compound, space group, case, theory, remark, result
Re single atom on free-standing 1L h-BN with a four-atom vacancy cluster (one N plus three neighbours) whose 6 rim atoms are substituted by O, -, "as adsorbed, periodic sheet model with 68 atoms", r2SCAN+rVV10, -, highest occupied molecular orbital (HOMO) energy with respect to the vacuum on the atom's side of the sheet -4.06 eV; E_LUMO − E_vac (atom side) -2.28 eV
Gd-doped wurtzite GaN with Gd on 8.33% of cation sites, -, "(0001) thin film under -3% biaxial strain, one quasirandom Ga44Gd4N48 supercell", r2SCAN+rVV10, not checked against measurements, a 3.138 Å; unit-cell parameter c 5.323 Å
"InGaZnO4:Lu (R3m, 25% substitution on the In site, [Lu] = 3.1×10²¹ cm⁻³)", -, "host crystal with unmixed Ga and Zn layers at its undoped r2SCAN lattice constants, regularly spaced neutral dopants, without spin-orbit effects", TASK on r2SCAN geometries, not checked against measurements, number of free carriers per dopant atom in the host bands 0.00
amorphous SiO2 surface with an OH density of 4.1 nm⁻², -, "reaction [C2H3O2]* + Mo(NMe2)4 → NMe2* + [C2H3O2]Mo(NMe2)3 (Mo(NMe2)4 = tetrakis(dimethylamido)molybdenum) at a full inhibitor layer of acetic acid (bound by AcOH + OH* → C2H3O2* + H2O; 3.4 per nm²), 1.45 nm² periodic slab, gas held at 10 Pa", transition-state theory on r2SCAN+rVV10, not checked against measurements; an unconfirmed saddle; one patch of a glass that a learned potential made; the slab has a lower form; with estimated vibrations, "Arrhenius activation energy of the reaction from the adsorbed state at 250 °C 0.65 eV; log10 A (s⁻¹), reaction from the adsorbed state, 250 °C 13.1; log10 of the rate constant from the adsorbed state in s⁻¹ at 250 °C 6.8; log10 of the reverse rate constant in s⁻¹ at 250 °C 5.7; log10 of the reaction probability at 250 °C -8.9"
Ir, "Fm-3m, No. 225", "cleavage along the (310) plane, split where the atomic layer spacing is 0.61 Å", PBEsol on rescaled r2SCAN geometries, not checked against measurements, "work of cleavage into two relaxed (1×1) surfaces 7.07 J m-2; rigid W_sep (both faces together, unrelaxed) 7.50 J m-2; maximum traction under rigid separation (estimated at the r2SCAN peak-traction opening) 45.6 GPa"
NiSi, "Pnma, No. 62", "self-supporting film (orientation (010), thickness 1.17 nm), 7 layers of atoms, upper face decorated with ordered hydrogen adatoms (3.5 nm⁻²), J ∥ [001], T = 300 K", RPBE on rescaled r2SCAN geometries, not checked against measurements, conductance per unit width in the ballistic limit (Fermi energy shifted by -0.2 eV) 5.47 G₀/nm; conductance per unit width in the ballistic limit (Fermi energy shifted by -0.1 eV) 5.43 G₀/nm; conductance per unit width in the ballistic limit (Fermi energy shifted by +0.1 eV) 5.53 G₀/nm; conductance per unit width in the ballistic limit (Fermi energy shifted by +0.2 eV) 4.91 G₀/nm
gas-phase reaction Fe(dmamp)3 → Fe(dmamp)2 + dmamp, -, dmamp: 1-dimethylamino-2-methyl-2-propoxo, PBE0-D3(BJ), not checked against measurements; a ground state's spin is unsure, bond-breaking enthalpy at 298 K 243.7 kJ/mol; reaction entropy at a temperature of 298 K and a pressure of 1 bar 228 J/(mol K)
a-In–Ga–Zn–O with cation ratio In:Ga:Zn = 2:2:1, -, "O atom (bonded to 1 In, 1 Ga and 2 Zn at 1.85 to 2.63 Å), sample 4, generated by quenching, no defect introduced", r2SCAN with semicore states, such values missed their lab check; a learned potential made the glass, ¹⁷O NMR quadrupolar coupling parameter C_Q -3.58 MHz
splitting of CH2OH* into co-products CH2* and OH* on the (10-15) face of ruthenium, -, -, rev-vdW-DF2, -, "length of the breaking C-O bond in the transition state 2.07 Å; ν‡ (magnitude of the imaginary frequency, fixed slab) 336 cm-1; net charge on the adsorbate at the saddle point (Bader partitioning) -0.44 e; ZPE correction to the forward barrier -0.10 eV"
polar orthorhombic (Pca21) Hf0.5Zr0.5O2 with Ge on 6.25% of the cation sites, -, "film constrained in plane to the (001) net of the polar phase, biaxially strained by +2%, own lowest-energy orientation, alloy modeled by one Hf15Zr15Ge2O64 SQS", DFT-LDA, not checked against measurements, ΔE vs. polar Pca21 film -11.2 meV per formula unit
reaction (SiF3)2O(g) → SiF3O(g) + SiF3(g), -, parent molecule: hexafluorodisiloxane, B2GP-PLYP-D3(BJ)//ωB97X-D3(BJ), not checked against measurements, ΔE_diss(0 K) 6.44 eV
amorphous InGaZnO4 cooled from the melt at 3 K/ps, -, "O atom (bonded to 2 Ga and 1 Zn; to 1 In, 2 Ga and 1 Zn without the defect; 2.52 Å from the defect) at an O vacancy (charge 0; the missing O was bonded to 3 Ga; nearest metals Ga at 1.7 Å, Ga at 1.9 Å, Ga at 2.4 Å, Ga at 2.8 Å and Zn at 3.3 Å)", LAK on r2SCAN geometries, such values missed their lab check; a learned potential made the glass, ¹⁷O NMR quadrupolar coupling parameter C_Q 4.10 MHz
amorphous In-Ga-Zn oxide (In:Ga:Zn = 1:2:1), -, "In atom (neighbours O at 2.08, 2.20, 2.23 and 2.31 Å; nearest metal Ga at 2.91 Å; 1.47 Å from the defect) with the most spin in its sphere at an O vacancy holding one H (charge 0; as H on metal; the missing O was bonded to 1 In and 2 Ga; nearest metals In at 1.5 Å, Ga at 1.8 Å, Zn at 2.3 Å, Ga at 2.8 Å and Zn at 3.7 Å)", HSE06 on r2SCAN geometries, a learned potential made the glass; this form is never the stable one in HSE06, N_s↑ − N_s↓ in the atom's PAW sphere 0.116 electrons; p spin population ρ_p inside the atom's PAW sphere 0.076 electrons; local d spin magnetization in the PAW sphere 0.008 electrons
gas-phase reaction Hf(NHtBu)4 → Hf(NH2)(NHtBu)3 + Me2C=CH2, -, -, PBE0-D3(BJ), -, modulus of the imaginary harmonic frequency of the transition structure 781 cm-1; C-H distance of the breaking bond at the TS 1.741 Å; N-C distance of the breaking bond at the TS 1.564 Å; d(N-H) of the forming bond in the transition state 1.122 Å
Al3Sc, "Pm-3m, No. 221", "oxygen atoms inserted at random interstitial positions, defect-to-lattice-site ratio 12.0:100", LDA on PBEsol geometries, -, "electronic density of states at the Fermi energy, N(E_F) 0.37 states/(eV atom)"
splitting of CNC(CH3)NC* into co-products CH3CNC* and CN* on the (111) face of rhodium, -, -, harmonic transition-state theory on rev-vdW-DF2, this method missed its lab check on barriers, "log10 of the forward rate coefficient in s⁻¹ at 200 °C -7.0; log10 of the forward rate coefficient in s⁻¹ at 300 °C -3.6; log10 of the forward rate coefficient in s⁻¹ at 400 °C -1.1; lg(k_rev/s⁻¹) at 300 °C, site-normalised, unit coverages 6.5"
amorphous Ga2O3 (a-Ga2O3), -, "Ga atom (bonded to 5 O; 2.05 Å from the defect) at an O vacancy (charge 0; the missing O was bonded to 3 Ga; nearest metals Ga at 1.5 Å, Ga at 1.7 Å, Ga at 2.0 Å, Ga at 2.8 Å and Ga at 3.1 Å)", r²SCAN, not checked against measurements; a learned potential made the glass; with the core hole its sign may differ, "ΔE_B(Ga 1s, initial state) with respect to the pristine-film Ga average 0.31 eV; Ga 1s binding energy shift in the initial-state approximation, relative to the same atom without the defect 0.40 eV"
TiSi, "Pnma, No. 62", "self-supporting film (orientation (001), thickness 0.75 nm), thickness 12 atomic layers, two mixed Si/Ti surfaces, each cut 1.13 Å above the underlying Si/Ti layer", PBEsol on rescaled r2SCAN geometries, -, "electronic density of states at the Fermi energy, N(E_F) 0.821 states/(eV atom)"
the reaction CH2N* → CH2* + N* on Si-terminated NiSi2(111), -, -, optB88-vdW//rev-vdW-DF2, the same calculation in rev-vdW-DF2 missed its lab check, activation energy (E_a) relative to the adsorbed reactant state 1.59 eV
(111) surface of TiN with a full oxygen overlayer where the next nitrogen layer would lie and hydrogen on every third oxygen atom, -, "Cl atom (bonded to Al; accepting an H bond from O) of intact adsorbed AlMe2Cl, adsorbate coverage of 1.08 per nm²", PBEsol ΔSCF on r2SCAN+rVV10 geometries, not checked against measurements; an idealized termination; the hole is probably overscreened in this small cell, "core-level Cl 2p3/2 binding-energy shift (relative to Cl bonded to Al in gaseous AlMe2Cl, after adding the adsorbate-free surface's work function) -2.73 eV"
third transition state in the aqueous cleavage of the Si-Si bond of Si(SiH3)2(OH)-SiH3 (a cluster model of silicon) by HF, -, "4 further explicit waters, etchant at 1 mol/L, associative path; at this point: H transfer", B3LYP-D4/C-PCM, -, Si–Si distance to the leaving group 4.042 Å; imaginary frequency (absolute value) 945 cm-1
gas-phase dissociative ionization e⁻ + Sn(iPr) → Sn⁺ + iPr + 2 e⁻, -, -, r2SCAN-D4//ωB97X-D3(BJ), not checked against measurements, "E_th (thermochemical, 0 K) 8.93 eV"
OH-terminated amorphous HfO2 (6.7 OH nm⁻²), -, "C atom (bonded to H and 2 C; one of 4 alike) of intact adsorbed benzotriazole, adsorbate coverage of 0.84 per nm²", r2SCAN ΔSCF on r2SCAN+rVV10 geometries, "not checked against measurements; one small patch, and a learned potential made the glass", "core-level C 1s binding-energy shift (relative to C bonded to H and 2 C in gaseous benzotriazole, 1.38 and 1.40 Å from its heavy neighbours) -0.73 eV; initial-state part of the C 1s shift (relative to C bonded to H and 2 C in gaseous benzotriazole, 1.38 and 1.40 Å from its heavy neighbours) 0.46 eV; final-state (screening) part of the C 1s shift (relative to C bonded to H and 2 C in gaseous benzotriazole, 1.38 and 1.40 Å from its heavy neighbours) -1.19 eV"
CH3CC(a) → CH2CC(a) + H(a) on CoAl(110)-Al/Co, -, -, harmonic transition-state theory on optB88-vdW//rev-vdW-DF2, the same calculation in rev-vdW-DF2 missed its lab check on barriers, "log10 of the forward rate coefficient in s⁻¹ at 200 °C 2.7; log10 of the forward rate coefficient in s⁻¹ at 300 °C 4.4; log10 of the forward rate coefficient in s⁻¹ at 400 °C 5.5; lg(k_rev/s⁻¹) at 300 °C, site-normalised, unit coverages 4.7"